With PBEsol, we obtain for tungsten-site calcium (Ca_{W}) in triclinic WCuO4 (P-1, no. 2) (1/4 substitution) (remark: not the ground state) a density of states within about 0.4 eV of the Fermi level of 0.351 states/eV per atom, a spin polarisation near the Fermi level of -6.22 %, a net spin moment of the cell of 1.983 μB and a largest spin moment on one atom of 0.774 μB. With HISS, we obtain for the InCuY4 (001) surface (P2_1/m, no. 11) (8.4 Å thin film) a theoretical band gap of 0.0 eV. Calculations on CuNi2Ti (Pmmn, no. 59) with PBEsol yield a volume of 12 Å³/atom. Calculations on a 2D sheet of TaZr2Se6 (R-3, no. 148) (2 layers thick) with rVV10 yield a work function of 5.1 eV. Calculations on Ni6AgBi (P4/mmm) with PET-OMat-S (machine-learned potential) yield an elastic constant C44 of 67.67 GPa, a highest zone-centre vibration of the computed cell of 239.7 cm⁻¹, a Poisson's ratio (Hill average) of 0.349, a longitudinal speed of sound in a polycrystal of 4.586 km/s, a transverse speed of sound in a polycrystal of 2.208 km/s and an elastic Debye temperature of 313.1 K. With r²SCAN+rVV10, we obtain for the AlFe5V4 (110) surface (P4/mmm, no. 123) (6.0 Å thin film) (remark: doubtful) a net moment of 0.3 μB/atom. Calculations on NiHf2Si2 (P4/mbm, no. 127) with LDA yield a density of states within about 0.4 eV of the Fermi level of 0.400 states/eV per atom. Calculations on the (110) surface of Au13Cu2 (P-1) (7.9 Å film) with SG4 yield a work function of 4.9 eV. With r²SCAN-L, we obtain for Pt2ScSi (Cmcm, no. 63) a density of states within about 0.2 eV of the Fermi level of 0.289 states/eV per atom. Calculations on the GaNi4Pt4 (100) surface (I4/mmm, no. 139) (7.8 Å thin film) with HSE06 yield a theoretical band gap of 0.0 eV. With r2SCAN, we obtain for Zr3ScO (Pm-3m, no. 221) a lattice constant a of 4.550 Å. With N12, we obtain for the neutral silicon vacancy (V_{Si}) (next to 2 Ge and 2 Si) in SnGeSi4 (I-4m2, no. 119) (30-atom supercell, referenced to the pure elements) (remark: doubtful: it includes the strain energy of another functional's geometry) a defect formation energy of 3.4 eV. With PBEsol, we obtain for H substituting for O (6-fold site) in tetragonal SrTiO3 (I4/mcm) (1 in 24) (remark: doubtful) a net spin moment of the cell of 0.454 μB and a largest spin moment on one atom of 0.059 μB. With MS0, we obtain for Ba3Al2Bi4 (C2/m) (remark: doubtful: it includes the strain energy of another functional's geometry) an energy of formation of -0.6 eV/atom. Calculations on the AlV2N (11-20) surface (R-3m, no. 166) (5.7 Å thin film) with PBEsol yield a work function of 3.9 eV. With SevenNet-0 (machine-learned potential), we obtain for the Ga2Pd4ScMg (10-10) surface (R-3m, no. 166) (5.1 Å thin film) a surface energy of 1.1 J/m2. With v2-sregTM, we obtain for WTiSn2S8 (C2/m) a density of states within about 0.4 eV of the Fermi level of 0.405 states/eV per atom. Calculations on Ni2NbTi (Imma, no. 74) with PBEsol yield a theoretical band gap of 0.0 eV. Calculations on Sn4Ir4Ti4LiNa3 (P-43m, no. 215) with SCAN+rVV10 yield a mean electron mass of 0.75 m_e. With r2SCAN, we obtain for AgNa2AsS4 (Pmn2_1, no. 31) a mean distance from Na to its 4 nearest neighbours of 2.747 Å. With optB86b-vdW, we obtain for a neutral La vacancy in MgLa2Si2 (P4/mbm) (30-atom cell, from the pure elements) (remark: doubtful: it includes the strain energy of another functional's geometry) a defect formation energy of 4.1 eV. Calculations on oxygen-site phosphorus (P_{O}) (next to 1 Ir and 1 W) in WIrO5 (Pm, no. 6) (1/20 substitution) with PBEsol (remark: doubtful: it relaxed to a cell whose proportions differ from the given one's by over 8%) yield a density of states within about 0.4 eV of the Fermi level of 0.293 states/eV per atom. Calculations on Mo substituting for Cr in La2Cr2C3 (C2/m) (1 in 8) with HISS yield a density of states within about 0.4 eV of the Fermi level of 0.405 states/eV per atom. Calculations on Sn3Si2 (R3m, no. 160) with PET-OMAD-S (machine-learned potential) yield an elastic constant C44 of 21.27 GPa, a highest zone-centre vibration of the computed cell of 429.8 cm⁻¹, a Poisson's ratio (Hill average) of 0.301, a Vickers hardness (empirical estimate) of 3.671 GPa, a longitudinal speed of sound in a polycrystal of 4.203 km/s and a transverse speed of sound in a polycrystal of 2.244 km/s.